## Sc8Mg3ZnGa4 [Pm-3m]
DFT-r2SCAN results
electronic density of states near the Fermi level (within about 0.4 eV): 0.632 states/eV per atom
mixing energy relative to Sc2ZnGa and Sc2MgGa in the Fm-3m structure: -1.359 meV atom⁻¹

## CsRbAgP [Ama2]
DFT-PBEsol results
harmonic mean of the directional hole effective masses: 1.780 mₑ
G_VRH: 8.27 GPa
VRH-averaged elastic modulus E: 21.93 GPa
frequency of the highest optical mode at Γ in the computed cell: 291.4 cm-1
Voigt-Reuss-Hill Poisson ratio ν_VRH: 0.325
polycrystalline longitudinal elastic wave velocity v_l: 2.622 km/s

## Mg2NbRh4In [P4/mmm], Al substituting for In, 1 in 4
DFT-r2SCAN results
electronic density of states near the Fermi level (within about 0.4 eV): 0.302 states/eV per atom

## Pt2Ni8Ga (110) surface [C2/m], 10.4 Å thin film
DFT-HSE06 results
calculated band gap E_g: 0.0 eV

## Fe3Si (triiron silicide) [P63/mmc], (0001) face, 4.1 Å thin film
DFT-PBEsol results
electronic density of states near the Fermi level (within about 0.2 eV): 1.083 states/eV per atom
electron spin polarization in an energy window around E_F: 10.91 %
maximum local spin moment: 1.875 μ_B
orbital part of the moment on the most strongly magnetic element: 0.049 μ_B

## Nb2CuAl3 [P63/mmc]
rev-vdW-DF2 results
electronic density of states near the Fermi level (within about 0.4 eV): 0.367 states/eV per atom

## AgNiS2 (11-20) surface [P63/mmc], 8.3 Å thin film
DFT-r2SCAN results
calculated band gap E_g: 0.0 eV

## Zr2PdNiGe4 [Pm]
DFT (LDA) results
electronic density of states near the Fermi level (within about 0.4 eV): 0.391 states/eV per atom

## CoAl2 [P4/mmm]
DFT-r2SCAN results
electronic density of states near the Fermi level (within about 0.4 eV): 0.394 states/eV per atom

## La4HfAs5 [I4], Sn_As (next to 2 Hf and 4 La), site fraction 1/15
DFT-PBEsol results
electronic density of states near the Fermi level (within about 0.4 eV): 0.256 states/eV per atom

## ilmenite-type zinc metagermanate [R-3], As_Ge, site fraction 1/8
DFT-r2SCAN results
calculated largest energy gap near the Fermi level: 2.498 eV
calculated HOMO-LUMO gap: 0.000 eV

## TiTaSi [P31m], neutral Ta_Ti, 27-atom simulation cell
DFT (LDA) results
electronic density of states near the Fermi level (within about 0.4 eV): 0.805 states/eV per atom